When SbTe2 in C2/m (temperature: 900, bands: hse06, carriers: electrons, doping: 19) is calculated with strained cells' stresses (r2SCAN+rVV10), the longitudinal elastic modulus (AMSET input) is 39 GPa.